Formula & Symmetry & Theory & Surface energy σ [J/m^2] \\
\hline
In6Ir4La(101) slab & I-42m, tetragonal & r2SCAN & 1.2 \\
RuY2(110) slab & I4/mcm, tetragonal & r2SCAN & 1.1 \\
As3LaNi4O12(11-1) slab & P1, triclinic & r²SCAN+U+rVV10 & 1.0 \\
BaNpO4(102) slab & Pbcm, orthorhombic & r2SCAN & 0.7 \\